{"formula": "Si", "case": "Ge_Si–Si_i center, charge +2, atom: Si with 9 Si at 2.46 to 2.78 Å and 1 Ge at 2.80 Å, part of the defect", "xc": "HSE06 ΔSCF on r2SCAN geometries", "remark": "such values missed their lab check; one k-point can split like atoms by about 0.3 eV; the frozen core may make Si's shifts 10 to 20% too large", "Si 2p core-level binding energy shift from the defect-free crystal [eV]": 2.14}
{"formula": "gas-phase dissociative electron attachment e⁻ + MgCl(NHtBu) → Mg(NHtBu) + Cl⁻", "xc": "B2GP-PLYP-D3(BJ)//ωB97X-D3(BJ)", "remark": "not checked against measurements", "thermodynamic threshold (T = 0 K) [eV]": 1.30}
{"formula": "clean Ru(0001) surface", "case": "band of the symmetric Ru-N stretch of NH bonded to N and two Ru (mixed with the skeletal bend at NH bonded to N and two Ru; skeletal bend at Ru bonded to N and 9 Ru; one mode per cell) at the reacting site after the step N2H4 → NHNH2* + H* (N2H4 dissociates at a bond to H), A_cell = 1.0 nm²", "xc": "rev-vdW-DF2", "remark": "the product may have lower forms", "⟨d⟩ of the stretching bonds [Å]": 2.117}
{"formula": "amorphous SiO2 with 4.1 OH per nm²", "case": "reaction O-H* + RuO4 → O-RuO3(OH)* at a full inhibitor layer of acetic acid (bound by AcOH + OH* → C2H3O2* + H2O; 3.4 per nm²), less one molecule per cell,, 1.45 nm² cell, gas at 10 Pa", "xc": "transition-state theory on optB88-vdW//r2SCAN+rVV10", "remark": "not checked against measurements; one patch of a glass that a learned potential made; the product can fall back, so it assumes a further step that takes 1 s; the slab has a lower form; with estimated vibrations", "log10 of the net turnover frequency in s⁻¹ at 150 °C, neglecting competing reactions": -19.2, "log10 of the net turnover frequency in s⁻¹ at 250 °C, neglecting competing reactions": -17.8, "log10 of the net turnover frequency in s⁻¹ at 350 °C, neglecting competing reactions": -16.9}